First-principles data

formula  symmetry  theory  result
Na3IrF6  P21/c, No. 14  DFT (r2SCAN)  electron occupation of the 5d subshell per iridium atom 7.0; normalized first moment of the occupied Ir 5d projected density of states about the VBM -1.79 eV; electron occupation of the 2p subshell per fluorine atom 5.7; normalized first moment of the occupied F 2p projected density of states about the VBM -4.95 eV
C5H6N2O2  Ibam, No. 72  r2SCAN+rVV10  electron occupation of the 2p subshell per carbon atom 2.5; normalized first moment of the occupied C 2p projected density of states about the VBM -5.45 eV; electron occupation of the 1s subshell per hydrogen atom 0.6; normalized first moment of the occupied H 1s projected density of states about the VBM -5.72 eV; electron occupation of the 2p subshell per oxygen atom 4.7; normalized first moment of the occupied O 2p projected density of states about the VBM -2.94 eV
SrPtZnAl  R3m, No. 160  DFT (r2SCAN)  electron occupation of the 5d subshell per platinum atom 9.3; mean energy of the filled platinum 5d states measured from the Fermi level -3.62 eV; electron occupation of the 3d subshell per zinc atom 10; mean energy of the filled zinc 3d states measured from the Fermi level -7.61 eV; electron occupation of the 3p subshell per aluminum atom 2.9; mean energy of the filled aluminum 3p states measured from the Fermi level -2.94 eV
C5H9BCl3CuNO3  Cc, No. 9  r2SCAN+rVV10  electron occupation of the 2p subshell per boron atom 1.3; normalized first moment of the occupied B 2p projected density of states about the VBM -5.45 eV; electron occupation of the 2p subshell per carbon atom 2.8; normalized first moment of the occupied C 2p projected density of states about the VBM -5.54 eV; electron occupation of the 2p subshell per oxygen atom 5.0; normalized first moment of the occupied O 2p projected density of states about the VBM -4.96 eV
Zr3Pd2PtZn3  P-62m, No. 189  DFT (r2SCAN)  electron occupation of the 3d subshell per zinc atom 9.9; mean energy of the filled zinc 3d states measured from the Fermi level -7.25 eV
Y4Al2P  C2/m  DFT (r2SCAN)  electron occupation of the 4d subshell per yttrium atom 2.0; mean energy of the filled yttrium 4d states measured from the Fermi level -1.76 eV; electron occupation of the 3p subshell per aluminum atom 2.5; mean energy of the filled aluminum 3p states measured from the Fermi level -1.58 eV; electron occupation of the 3p subshell per phosphorus atom 3.9; mean energy of the filled phosphorus 3p states measured from the Fermi level -3.17 eV
Ca4GeSb  P4/mmm, No. 123  DFT (r2SCAN)  electron occupation of the 5p subshell per antimony atom 5.0; mean energy of the filled antimony 5p states measured from the Fermi level -3.05 eV
La2Ni2Pd5In  P4/mbm  DFT (r2SCAN)  electron occupation of the 4d subshell per palladium atom 9.3; mean energy of the filled palladium 4d states measured from the Fermi level -3.06 eV; electron occupation of the 5s subshell per indium atom 1.2; mean energy of the filled indium 5s states measured from the Fermi level -5.77 eV; electron occupation of the 5p subshell per indium atom 2.1; mean energy of the filled indium 5p states measured from the Fermi level -2.79 eV
Ag3IrBr2F6  C2/m  DFT (r2SCAN)  electron occupation of the 4d subshell per silver atom 9.8; normalized first moment of the occupied Ag 4d projected density of states about the VBM -2.25 eV; electron occupation of the 5d subshell per iridium atom 6.2; normalized first moment of the occupied Ir 5d projected density of states about the VBM -4.34 eV; electron occupation of the 4p subshell per bromine atom 5.4; normalized first moment of the occupied Br 4p projected density of states about the VBM -2.64 eV
Sr3Ac2UN6  C2/m, No. 12  DFT (r2SCAN)  electron occupation of the 5f subshell per uranium atom 2.6; normalized first moment of the occupied U 5f projected density of states about the VBM -1.14 eV; electron occupation of the 2p subshell per nitrogen atom 4.1; normalized first moment of the occupied N 2p projected density of states about the VBM -1.38 eV
KEuMnH6  F-43m  DFT (r2SCAN)  electron occupation of the 3p subshell per potassium atom 6.0; normalized first moment of the occupied K 3p projected density of states about the VBM -14.18 eV; electron occupation of the 5d subshell per europium atom 1.3; normalized first moment of the occupied Eu 5d projected density of states about the VBM -4.08 eV; electron occupation of the 4f subshell per europium atom 6.9; normalized first moment of the occupied Eu 4f projected density of states about the VBM -0.11 eV
Sr2Pt2Zn15  R-3m, No. 166  DFT (r2SCAN)  electron occupation of the 5d subshell per platinum atom 9.4; mean energy of the filled platinum 5d states measured from the Fermi level -3.19 eV; electron occupation of the 3d subshell per zinc atom 10; mean energy of the filled zinc 3d states measured from the Fermi level -7.65 eV
K2PbCdI6  R3, No. 146  r2SCAN+rVV10  electron occupation of the 3p subshell per potassium atom 6.0; normalized first moment of the occupied K 3p projected density of states about the VBM -12.88 eV; electron occupation of the 6s subshell per lead atom 2.0; normalized first moment of the occupied Pb 6s projected density of states about the VBM -6.86 eV; electron occupation of the 6p subshell per lead atom 1.6; electron occupation of the 4d subshell per cadmium atom 10
YZr2RhPt2Zn3  Amm2, No. 38  DFT (r2SCAN)  electron occupation of the 5d subshell per platinum atom 9.0; mean energy of the filled platinum 5d states measured from the Fermi level -3.96 eV; electron occupation of the 3d subshell per zinc atom 9.9; mean energy of the filled zinc 3d states measured from the Fermi level -7.26 eV
Y4MnGa12  Im-3m, No. 229  DFT (r2SCAN)  electron occupation of the 4d subshell per yttrium atom 2.3; mean energy of the filled yttrium 4d states measured from the Fermi level -2.62 eV; electron occupation of the 3d subshell per manganese atom 5.7; mean energy of the filled manganese 3d states measured from the Fermi level -2.33 eV; electron occupation of the 4s subshell per gallium atom 1.1; mean energy of the filled gallium 4s states measured from the Fermi level -6.27 eV
U2Ni2In  P4/mbm, No. 127  DFT (r2SCAN)  electron occupation of the 6d subshell per uranium atom 2.9; mean energy of the filled uranium 6d states measured from the Fermi level -2.56 eV; electron occupation of the 5f subshell per uranium atom 2.9; mean energy of the filled uranium 5f states measured from the Fermi level -0.70 eV; electron occupation of the 3d subshell per nickel atom 8.7; mean energy of the filled nickel 3d states measured from the Fermi level -2.33 eV